Simulation summary

When Ba₂SnTeSe₅ [Cmc2₁, orthorhombic] is calculated with r2SCAN+rVV10, the Bader volume averaged over Ba sites is 27.8 Å3, the Bader volume averaged over Sn sites is 22.0 Å3, the Bader volume averaged over Te sites is 28.7 Å3 and the Bader volume averaged over Se sites is 34.7 Å3. We ran r²SCAN on ZrRh₃Ga₂ [P3̄m1, trigonal] and found that its Bader volume averaged over Zr sites is 12.1 Å3, its Bader volume averaged over Rh sites is 17.6 Å3 and its Bader volume averaged over Ga sites is 12.2 Å3. When Sr₂Ga₂Sn₃ [C2/m, monoclinic] is calculated with r²SCAN, the Bader volume averaged over Sr sites is 20.5 Å3, the Bader volume averaged over Ga sites is 23.1 Å3 and the Bader volume averaged over Sn sites is 34.4 Å3. When Tl₂PbCuF₆ [P1̄, triclinic] is calculated with r2SCAN+U, the Bader volume averaged over Tl sites is 28.0 Å3, the Bader volume averaged over Pb sites is 20.5 Å3, the Bader volume averaged over Cu sites is 9.1 Å3 and the Bader volume averaged over F sites is 14.3 Å3. When Pd₈Ge₂S [C2/m, monoclinic] is calculated with r²SCAN, the Bader volume averaged over Pd sites is 15.8 Å3, the Bader volume averaged over Ge sites is 12.3 Å3 and the Bader volume averaged over S sites is 14.3 Å3. We ran r2SCAN+U on FeTaNbO₆ [P4₂nm, tetragonal] and found that its Bader volume averaged over Fe sites is 9.5 Å3, its Bader volume averaged over Ta sites is 9.0 Å3, its Bader volume averaged over Nb sites is 8.9 Å3 and its Bader volume averaged over O sites is 12.9 Å3. We ran r²SCAN on Sr₂MgNi₃Ge₄ [P4̄m2, tetragonal] and found that its Bader volume averaged over Sr sites is 17.6 Å3, its Bader volume averaged over Mg sites is 6.3 Å3, its Bader volume averaged over Ni sites is 16.7 Å3 and its Bader volume averaged over Ge sites is 23.1 Å3. We ran r2SCAN+rVV10 on BaLaCuTe₂Se [Cmcm, orthorhombic] and found that its Bader volume averaged over Ba sites is 28.0 Å3, its Bader volume averaged over La sites is 22.1 Å3, its Bader volume averaged over Cu sites is 16.7 Å3, its Bader volume averaged over Te sites is 42.4 Å3 and its Bader volume averaged over Se sites is 32.5 Å3.